Simulation summary

DFT (PBEsol) gives Ga3As2Sb (space group P3m1, #156) an elastic constant C44 of 33.24 GPa, a Poisson's ratio (Hill average) of 0.254, a Vickers hardness (empirical estimate) of 5.466 GPa, a longitudinal speed of sound in a polycrystal of 4.507 km/s, a transverse speed of sound in a polycrystal of 2.589 km/s and an elastic Debye temperature of 294.2 K.

PET-MAD-S 1.6 (machine-learned potential) predicts that Hg6S5Se (space group P3m1, #156) has an elastic constant C44 of 10.77 GPa, a Poisson's ratio (Hill average) of 0.385, a longitudinal speed of sound in a polycrystal of 3.061 km/s, a transverse speed of sound in a polycrystal of 1.324 km/s and an elastic Debye temperature of 148.9 K.

PET-OMAD-S (machine-learned potential) gives CaHfAu2Sn4 (space group P4/mmm) an elastic constant C44 of 28.06 GPa.

DFT (PBE) predicts that half-Heusler ScPtSb has an elastic constant C44 of 61.68 GPa, a Poisson's ratio (Hill average) of 0.295, a longitudinal speed of sound in a polycrystal of 4.461 km/s, a transverse speed of sound in a polycrystal of 2.406 km/s and an elastic Debye temperature of 286.7 K.